Simulation summary

At the LAK level, TaFe6In (P4/mmm) shows a theoretical band gap of 0.00 eV. According to GAM, BiInO3 (Pnma) has a theoretical band gap of 2.45 eV.